| crystal | case | functional | remark | result |
|---|---|---|---|---|
| W on Ga's site with added H near the interface of amorphous Al2O3 on β-Ga2O3(-201) | 7.0 Å into the β-Ga2O3 from interface 1 | HSE | one site in one model; the passivant doesn't stay bonded at the defect; not checked against measurements | binding energy of H relative to a free H atom (positive if bound), charge state +3 before and after binding 2.61 eV; binding energy (positive if bound) relative to a free H atom (Fermi level at mid-gap of β-Ga2O3) 2.40 eV |
| O dangling bond (backed by one Si) with added H near the interface of amorphous SiO2 on monolayer MoS2 | at a depth of 0.5 Å in amorphous SiO2 from interface 1 | HISS | one site in one model; includes a wider rearrangement of the stack; a lower structure may be missing; the same calculation in HSE06 missed its lab check | binding energy of H relative to a free H atom (positive if bound), charge state 0 before and after binding 5.25 eV; energy released on binding a free H atom, Fermi level at the valence band maximum of monolayer MoS2 3.93 eV; passivation energy relative to a free H atom (positive for binding), mid-gap Fermi level of monolayer MoS2 5.00 eV |
| oxygen vacancy with incorporated hydrogen near the interface between amorphous ZrO2 and the amorphous Al2O3 beneath it | at a depth of 5.4 Å in amorphous ZrO2 from interface 1 | HSE | one site in one model; a lower structure may be missing; the passivant doesn't stay bonded at the defect; not checked against measurements | binding energy of H relative to a free H atom (positive if bound), charge state +2 before and after binding 1.34 eV |
| an O vacancy with added H near the interface of amorphous Al2O3 on amorphous In3GaZn2O8 | 5.2 Å into the amorphous Al2O3 from interface 1 | r²SCAN | one site in one model; the defect moves or rebonds away from this site; a lower state of another sort isn't counted; a lower structure may be missing; the passivant doesn't stay bonded at the defect; includes a wider rearrangement of the stack; not checked against measurements | dissociation energy for release of a free H atom, EF at midgap of a-In3GaZn2O8 3.97 eV; dissociation energy for release of a free H atom, EF = E_CBM of a-In3GaZn2O8 3.38 eV |
| S on Si's site with added H near the interface of HfO2/SiO2 on Si0.75Ge0.25(001) strained to Si | 2.5 Å into the Si0.75Ge0.25 from interface 1, the upper (001) face of Si0.75Ge0.25 against SiO2 | HSE | one site in one model; includes a wider rearrangement of the stack; not checked against measurements | binding energy of H relative to a free H atom (positive if bound), charge state +1 before and after binding 2.79 eV; energy released on binding a free H atom when EF lies at the top of the Si0.75Ge0.25 valence band 2.77 eV; binding energy relative to an isolated H atom with the Fermi level at midgap of Si0.75Ge0.25 (positive = bound) 2.79 eV; E_bind(H) (isolated-atom reference, exothermic positive, EF = E_CBM of Si0.75Ge0.25) 2.74 eV |
| C_O-H complex near the a-SiO2/a-InGaZnO4 interface | at a depth of 1.2 Å in amorphous SiO2 from interface 1 | HSE | one site in one model; includes a wider rearrangement of the stack; not checked against measurements | dissociation energy for release of a free H atom, EF = E_CBM of a-InGaZnO4 3.19 eV |
| a Si dangling bond (backed by three O) with added H near the interface of SiO2 on Si0.75Ge0.25(001) strained to Si | 3.6 Å into the amorphous SiO2 from interface 2 | HSE | one site in one model; a lower structure may be missing; this method missed its lab check | binding energy of H relative to a free H atom (positive if bound), charge state 0 before and after binding 4.23 eV; energy released on binding a free H atom when EF lies at the top of the Si0.75Ge0.25 valence band 4.23 eV; binding energy relative to an isolated H atom with the Fermi level at midgap of Si0.75Ge0.25 (positive = bound) 4.23 eV; E_bind(H) (isolated-atom reference, exothermic positive, EF = E_CBM of Si0.75Ge0.25) 4.23 eV |
| Ge vacancy with added H near the interface of pseudomorphic Si0.5Ge0.5 on Si(001) | Si0.5Ge0.5 side of interface 1, d = 3.5 Å | HSE | one site in one model; not checked against measurements | binding energy of H relative to a free H atom (positive if bound), charge state -1 before and after binding 2.80 eV; binding energy of H relative to a free H atom (positive if bound), charge state -2 before and after binding 2.54 eV; binding energy relative to an isolated H atom with the Fermi level at midgap of Si0.5Ge0.5 (positive = bound) 2.80 eV; E_bind(H) (isolated-atom reference, exothermic positive, EF = E_CBM of Si0.5Ge0.5) 2.54 eV |
| an O vacancy with added H near the interface of amorphous Al2O3 on amorphous InGaZnO4 | 0.4 Å into the amorphous Al2O3 from interface 2 | HSE | one site in one model; the defect moves or rebonds away from this site; an unsure charge correction; a lower structure may be missing; the passivant doesn't stay bonded at the defect; its depth differs with its charge; not checked against measurements | dissociation energy for release of a free H atom, EF at midgap of a-InGaZnO4 4.20 eV; dissociation energy for release of a free H atom, EF = E_CBM of a-InGaZnO4 2.89 eV |
| P occupying a lattice site of Si with additional H near the interface between a film of Si3N4 and its Si(001) substrate | d_int = 9.3 Å (in Si, from interface #1) | HISS | one site in one model; not checked against measurements | binding energy of H relative to a free H atom (positive if bound), charge state +1 before and after binding 0.73 eV |
| O on N's site with added H near the interface of Si3N4 on the polar faces of GaN | 3.9 Å into the GaN from interface 1, the Ga face, (0001), of GaN against Si3N4 | r²SCAN | one site in one model; not checked against measurements | energy released on binding a free H atom when EF lies at the top of the GaN valence band 2.30 eV; binding energy relative to an isolated H atom with the Fermi level at midgap of GaN (positive = bound) 1.11 eV; E_bind(H) (isolated-atom reference, exothermic positive, EF = E_CBM of GaN) 1.61 eV |
| Sn on Zn's site with added H near the interface of amorphous Al2O3 on ZnO(11-20) | ZnO side of interface 1, d = 2.3 Å | HSE | one site in one model; not checked against measurements | binding energy of H relative to a free H atom (positive if bound), charge state +2 before and after binding 1.28 eV; binding energy of H relative to a free H atom (positive if bound), charge state +1 before and after binding 2.19 eV; energy released on binding a free H atom when EF lies at the top of the ZnO valence band 4.23 eV; binding energy relative to an isolated H atom with the Fermi level at midgap of ZnO (positive = bound) 2.97 eV; E_bind(H) (isolated-atom reference, exothermic positive, EF = E_CBM of ZnO) 2.09 eV |
| oxygen vacancy with incorporated hydrogen near the interface between amorphous ZrO2 and the amorphous SiO2 beneath it | at a depth of 1.2 Å in amorphous ZrO2 from interface 1 | HSE | one site in one model; not checked against measurements | binding energy of H relative to a free H atom (positive if bound), charge state +1 before and after binding 3.46 eV; dissociation energy for release of a free H atom, EF = E_CBM of a-ZrO2 2.14 eV |
| near-interface H-decorated P_Si defect in the polar-face SiO2/4H-SiC stack | distance from interface 1 5.8 Å, within 4H-SiC, (0001) Si-face in contact with SiO2 | HISS | one site in one model; the passivant doesn't stay bonded at the defect; not checked against measurements | E_bind relative to an isolated H atom (Fermi energy at the 4H-SiC VBM, positive for exothermic binding) 1.53 eV; hydrogen binding energy referenced to the isolated atom (Fermi energy at the center of the 4H-SiC bandgap, positive if favorable) -0.07 eV; energy released on binding a free H atom with the Fermi level at the bottom of the 4H-SiC conduction band 1.77 eV |
| a Ga dangling bond (backed by three N) with added H near the interface of Si3N4 on the polar faces of Al0.25Ga0.75N | 0.6 Å into the Al0.25Ga0.75N from interface 1, the metal face, (0001), of Al0.25Ga0.75N against Si3N4 | r²SCAN | one site in one model; the defect moves or rebonds away from this site; a lower structure may be missing; not checked against measurements | E_bind(H) (isolated-atom reference, exothermic positive, EF = E_CBM of Al0.25Ga0.75N) 2.47 eV |
| N_O-H complex near the a-HfO2/a-In2O3 interface | at a depth of 0.6 Å in amorphous In2O3 from interface 1 | HSE | one site in one model; includes a wider rearrangement of the stack; a lower state of another sort isn't counted; the passivant doesn't stay bonded at the defect; an unsure charge correction; its depth differs with its charge; not checked against measurements | binding energy of H relative to a free H atom (positive if bound), charge state +5 before and after binding 2.86 eV; Eb(H) at EF = EV of a-In2O3 (vs. free H atom, Eb > 0 means bound) 5.42 eV; dissociation energy for release of a free H atom, EF at midgap of a-In2O3 4.41 eV |